Formula; Space group; Case; Theory; Remark; Result
Ir 2-atom cluster on α-cristobalite SiO2(101) with 4.9 Cl per square nanometre; -; -; r2SCAN+rVV10; "this method missed its lab check; reactions weren't searched for, so a lower one may exist"; energy of a form that breaks surface bonds, relative to the lowest intact form -2.67 eV
reaction Ru(acac)3* → Ru(CH3C(O)CHC(CH2)O)(acac)2* + H* on Ru(0001) precovered with 3.8 NH per nm²; -; 1.59 nm² cell, acac: acetylacetonate; r2SCAN+rVV10//rev-vdW-DF2; "the same calculation in rev-vdW-DF2 missed its lab check on clean surfaces' barriers; any barrier to entering the layer is left out"; energy of the transition state relative to the gas-phase reactant -2.72 eV
N on O's site in amorphous In-Ga-Zn oxide (In:Ga:Zn = 5:1:3); -; at an O site originally bonded to Zn at 1.99 Å, In at 2.05 Å, In at 2.09 Å; r2SCAN meta-GGA; "a learned potential made the glass; not checked against measurements, and a related check on crystals missed; one site in one model; in a larger cell the conduction band may take its electrons"; "reaction energy of filling the O vacancy (negative if favourable) (from ½N2, charge 0 when empty and -1 when filled, Fermi level at the conduction band minimum) 1.79 eV; reaction energy of filling the O vacancy (negative if favourable) (from ½N2, charge +2 when empty and -1 when filled, Fermi level at the conduction band minimum) 2.24 eV"
monoclinic gallium oxide; -; Cu_{Ga} defect, charge -1, spin 1/2, on the Ga site with 6 O at a mean 2.00 Å, about C1 symmetry, nucleus: O with 2 Ga at 1.80 to 1.88 Å and 1 Cu at 2.08 Å, 2.08 Å from the atom with the most spin; r2SCAN on HSE06 geometries; in a test radical the isotropic part was over 25% off the all-electron value; "isotropic ¹⁷O hyperfine coupling a -11.1 MHz; axial ¹⁷O hyperfine coupling b (A∥ = a + 2b) -5.29 MHz"
gaseous AlMe(NHtBu)⁺; -; singlet, cation of: (tert-butylamido)(methyl)aluminium; ωB97X-D3(BJ); -; "Hirshfeld charge on the Al atom 0.78 e; Hirshfeld charge on the methyl ligand -0.01 e; Hirshfeld charge on the tert-butylamido ligand 0.23 e"
B4C (boron carbide); Cm; N_{i} defect, with the pure elements as reservoirs; rev-vdW-DF2 with HSE06 band edges; "a lower state may be missing; not checked against measurements"; "formation energy with Fermi level in mid gap 0.91 eV; most stable charge with Fermi level in mid gap -1 e"
antipolar orthorhombic (Pbca) Hf0.5Zr0.5O2 with Y on 3.12% of the cation sites, Ga on 3.12% of the cation sites and compensating vacancies on 1.56% of the O sites; -; stress-free, one quasi-random Hf15Zr15YGaO63 cell; GGA-PBEsol; not checked against measurements; energy relative to the polar Pca21 phase -12.1 meV per formula unit
zinc-blende boron nitride; -; Si_{i} defect, neutral, 1e20 defects/cm³; PBEsol (partly with r2SCAN force constants) + T-matrix and Boltzmann transport; "the same calculation in r2SCAN missed its lab check; from a small supercell, whose images affect the defect strongly"; "lattice thermal conductivity at 300 K (free paths limited by boundaries to 20 nm) 48.8 W/(m K); lattice thermal conductivity at 300 K (free paths limited by boundaries to 100 nm) 99.1 W/(m K); lattice thermal conductivity at 300 K (free paths limited by boundaries to 1000 nm) 146 W/(m K)"
pristine TiN (100) facet; -; "C atom (bonded to 2 H and 2 C; one of 4 alike) of intact adsorbed HexSH, coverage 0.86 per nm²"; RPBE ΔSCF on r2SCAN+rVV10 geometries; "its lab check passed, but had no case like this; the hole is probably overscreened in this small cell"; core-level C 1s binding energy (from the Fermi level, calibrated to one measured line) 286.26 eV
MoF3(ads) → MoF2(ads) + F(ads) on Si-terminated tetragonal MoSi2(112); -; -; harmonic transition-state theory on optB88-vdW//rev-vdW-DF2; "the same calculation in rev-vdW-DF2 missed its lab check on barriers; the surface itself rearranges; further bonds break past the saddle"; log10 of the backward rate constant in s⁻¹ (300 °C, per site at unit coverages) 7.8
non-crystalline In-Zn oxide of metal composition In:Zn = 1:3; -; "O atom (neighbours In at 2.08 Å (which has 5 O), Zn at 2.12 Å (5 O), Zn at 2.15 Å (4 O), In at 2.21 Å (5 O); 2.87 Å from the defect) at an O vacancy (charge +2; the missing O was bonded to 2 In and 2 Zn; nearest metals In at 1.6 Å, Zn at 2.8 Å, In at 2.8 Å, Zn at 3.2 Å and Zn at 3.2 Å)"; r2SCAN meta-GGA; "such values missed their lab check; a learned potential made the glass; includes a lasting rearrangement of the glass"; "quadrupole coupling C_Q of ¹⁷O -3.24 MHz; field-gradient asymmetry η 0.84"
amorphous InGaZnO4 with 6.9×10¹⁴ OH/cm²; -; "reaction O-H* + O-AlMe(OiPr)* → (O)2Al(OiPr)* + CH4 (later ligand exchange; following O-H* + AlMe2(OiPr) → O-AlMe(OiPr)* + CH4; the grafted Al is bonded to two O of the surface), 1.16 nm² cell"; transition-state theory on RPBE//r2SCAN+rVV10; "r2SCAN+rVV10 missed its lab check on barriers; one patch of a glass that a learned potential made"; "log10 of the rate constant of crossing the barrier in s⁻¹ (100 °C) -14.1; log10 of the rate constant of crossing the barrier in s⁻¹ (200 °C) -8.5; log10 of the rate constant of crossing the barrier in s⁻¹ (300 °C) -4.8; log10 of the rate constant of crossing the barrier in s⁻¹ (400 °C) -2.3"
CuAl2 (copper dialuminide); I4/mcm; freestanding NW (wire axis ∥ [100], D = 0.6 nm), 12 atoms per repeat, as Al8Cu4; PBEsol on rescaled r2SCAN geometries; partly reconstructed from the ideal cut; density of states at the Fermi level 0.496 states/(eV atom)
monoclinic ZrO2; P21/c; vacancy of O next to a vacancy of O, charge +1, spin 1/2, on the O site with 4 Zr at a mean 2.21 Å and the O site with 3 Zr at a mean 2.09 Å, about C1 symmetry, nucleus: Zr with 7 O at 2.05 to 2.28 Å, 6.3 Å from the atom with the most spin; DD-PBE0 on HSE06 geometries; "hardly checked against measurements for such a metal; much of the isotropic part may be the PAW potential's error; the isotropic part is numerically unsure by about 3 MHz; the orbital term is left out, and may be large; the isotropic part lacks core polarization"; isotropic ⁹¹Zr hyperfine coupling a -6.69 MHz
electron-attachment-induced dissociation of gaseous PdH into Pd⁻ and a neutral hydrogen atom; -; -; PBE0-D3(BJ)//ωB97X-D3(BJ); not checked against measurements; thermochemical threshold energy at 0 K 1.73 eV
gas-phase reaction ZrCp(NH2)3 → ZrCp(NH2)2 + NH2; -; -; a collision-limit estimate on r2SCAN-D4//PBE0-D3(BJ); not checked against measurements; "log10 of an upper bound on the high-pressure rate constant in s⁻¹ (200 °C) -23.0; log10 of an upper bound on the high-pressure rate constant in s⁻¹ (300 °C) -15.8; log10 of an upper bound on the high-pressure rate constant in s⁻¹ (400 °C) -10.7"
gaseous SiF2ClI⁺; -; doublet, cation of: chlorodifluoroiodosilane; ωB97X-D3(BJ); -; "Si-F distance (center to ligand) 1.553 Å; Si-Cl distance 1.967 Å; Si-I distance 2.534 Å; Cl-Si-F angle 116 degrees; Cl-Si-I angle 101 degrees; F-Si-F angle 112 degrees"
atomic F adsorbed on GaN(0001), with NH2 on three in four of the top Ga atoms and NH3 on the rest; -; coverage 0.95 per nm²; HSE06-D3//r2SCAN+rVV10; "not checked against measurements; the slab has an unscreened polarization field; at best metastable, as a reacted form is lower in r2SCAN+rVV10"; "adsorption energy (negative if bound) -1.82 eV; adsorption energy (against half a free F2 molecule) -1.05 eV"
anatase TiO2 co-doped with 2 Al and 1 Mo on Ti sites per 8 formula units; -; lowest arrangement found, stress-free, space group Cm, the ideal anatase cell's axes a ≤ b; DFT-LDA; "not checked against measurements; includes local shifts around the defects"; "mean polar displacement of Ti along a 0.000 Å; mean polar displacement of Ti along b 0.015 Å; mean polar displacement of Ti along c 0.031 Å; ionic polarization from formal charges 1.8 μC/cm²"
Si (silicon); -; B_{Si}-Pt_{Si} pair, charge -1, Cs symmetry, local vibrational mode: the 3rd highest of 3; r2SCAN meta-GGA; less sure, as it changed much in a smaller cell; "harmonic wavenumber 536 cm-1; harmonic wavenumber (¹⁰B in place of ¹¹B at the defect's B) 558 cm-1"
gaseous Rh(CO)3(NO); -; name: tricarbonyl(nitrosyl)rhodium; binary-encounter-Bethe (BEB) theory on Hartree-Fock orbitals with an ωB97M-V threshold; "not checked against measurements; its ionization threshold is unsure; Hartree-Fock's electronic state may differ from DFT's"; "peak total electron-impact ionization cross section 15.2 Å²; electron energy at the peak of the ionization cross section 94 eV"
hydrolytic Si–N scission by liquid H2O in a SiH(OH)2-NHSiH3 cluster representing silicon nitride; -; 3 further explicit waters, in pure water, direct path with no adduct; DLPNO-CCSD(T)/CBS//B3LYP-D4 plus ωB97M-V/SMD solvation; "this method missed its lab check; the change with temperature is unreliable; ωB97M-V's Si-N barriers are far below those from measured etch rates"; "log10 of the Eyring rate per bond in s⁻¹ (80 °C, in pure water) -1.9; log10 of the Eyring rate per bond in s⁻¹ (160 °C, in pure water) -0.6"
transition state of the gas-phase ligand exchange Pt(acac)2 + Si2H6 → PtH(acac) + CH3C(O)CHC(CH3)OSiH2SiH3; -; "singlet path, step 1 of 2; acac: acetylacetonate"; ωB97X-D3(BJ); -; "Pt-O distance (bond that the reaction breaks) 1.98 Å; Pt-O Mayer bond order (bond that the reaction breaks) 0.88; Si-H distance (bond that the reaction breaks) 1.54 Å; Si-H Mayer bond order (bond that the reaction breaks) 0.79; Pt-H distance (bond that the reaction forms) 1.94 Å; Pt-H Mayer bond order (bond that the reaction forms) 0.18"
the gas-phase ion-pair formation e⁻ + Ta(allyl)Cl4 → Ta(allyl)Cl3⁺ + Cl⁻ + e⁻; -; -; B2GP-PLYP-D3(BJ)//ωB97X-D3(BJ); not checked against measurements; thermochemical threshold energy at 0 K 6.81 eV
amorphous Ta2O5 with 4.7×10¹⁴ OH/cm²; -; "reaction O-Hf(NEtMe)3* + H2O → O-Hf(NEtMe)2(OH)* + HNEtMe (co-reactant's ligand exchange; following O-H* + Hf(NEtMe)4 → O-Hf(NEtMe)3* + HNEtMe; the grafted Hf is bonded to one O and one OH of the surface), 1.27 nm² cell"; ωB97M-V//r2SCAN+rVV10; "not checked against measurements; one patch of a glass that a learned potential made"; "adsorption energy before reaction (negative if bound) -0.77 eV; reaction energy (from the separated reactants to the separated products) -0.21 eV; reaction energy (from the separated reactants to the separated products, at the best site found) -0.62 eV; reaction energy (from the separated reactants to the adsorbed products, before desorption) -1.27 eV; desorption energy of the gaseous product 1.06 eV"
InP; F-43m; Mg on In's site at the intrinsic stacking fault on (111), charge -1; r2SCAN (VASP); -; "Bader charge of Mg (on the site nearest the fault plane) 1.6 e; shortest Mg-P distance (on the site nearest the fault plane) 2.530 Å; displacement of Mg off its site (on the site nearest the fault plane) 0.00 Å; Bader charge of Mg (far from the fault) 1.6 e; shortest Mg-P distance (far from the fault) 2.526 Å; displacement of Mg off its site (far from the fault) 0.00 Å"
(21-30)-oriented 180° domain wall in Al0.917Ga0.083N with the wurtzite structure; -; an IDB* with a kink every 2½ cells, whose step moves those kinks, one random arrangement of 216 sites; HSE06 on r2SCAN+rVV10 geometries; not checked against measurements; wall energy 299 mJ/m²
gaseous Nb(OEt)3; -; name: triethoxoniobium; PBE0-D3(BJ)//ωB97X-D3(BJ); "not checked against measurements; the ion is at best metastable"; "adiabatic electron affinity 0.11 eV; anion vertical detachment energy 0.30 eV"
gas-phase reaction TaCl4(OCH2CF3) → TaCl4 + OCH2CF3; -; -; a collision-limit estimate on ωB97M(2)//PBE0-D3(BJ); not checked against measurements; "log10 of an upper bound on the high-pressure rate constant in s⁻¹ (200 °C) -23.5; log10 of an upper bound on the high-pressure rate constant in s⁻¹ (300 °C) -15.9; log10 of an upper bound on the high-pressure rate constant in s⁻¹ (400 °C) -10.6"
dissociation of adsorbed Hf(N(CH3)2)4 into adsorbed Hf(N(CH3)2)3 and N(CH3)2 on Hf/N-terminated HfN(100); -; -; optB88-vdW//rev-vdW-DF2; "this method puts whole depositions too far uphill; the program warned about an electronic state"; reaction energy (each species adsorbed separately) -0.20 eV
an N vacancy near the interface of Si3N4 on the polar faces of Al0.25Ga0.75N; -; 0.8 Å into the Al0.25Ga0.75N from interface 2, the N face, (000-1), of Al0.25Ga0.75N against Si3N4, at a site bonded to 3 Ga + 1 Si; HSE06 hybrid DFT; "one site in one model; this method missed its lab check"; "transition level above valence band of amorphous Si3N4 (+1/0) 2.38 eV; transition level below conduction band of amorphous Si3N4 (+1/0) 2.06 eV; transition level above valence band of Al0.25Ga0.75N (0/-1) 3.00 eV; transition level below conduction band of Al0.25Ga0.75N (0/-1) 0.72 eV; transition level above valence band of amorphous Si3N4 (0/-1) 2.52 eV; transition level below conduction band of amorphous Si3N4 (0/-1) 1.93 eV"
Y/Ti co-doped ZrO2 (12.5/6.25 cat.%, antipolar o-phase, Pbca) with 3.12% of its O sites vacant for charge balance; -; stress-free, one quasi-random Zr26Y4Ti2O62 cell; HSE06 on r2SCAN+rVV10 geometries; "not checked against measurements; the polar phase is strongly distorted"; "highest filled level relative to the polar Pca21 phase's (aligned at the anions) -0.09 eV; lowest empty level relative to the polar Pca21 phase's (aligned at the anions) -0.18 eV"